DFT results

Compound & Space group & Theory & Average of the 12 shortest interatomic distances from the Ta site [angstrom] \\
\hline
TiTaAl$_{6}$ & C2/m & r²SCAN & 2.819 \\
Ta$_{3}$RhCo$_{4}$Ir$_{4}$ & P2/m & r²SCAN & 2.673 \\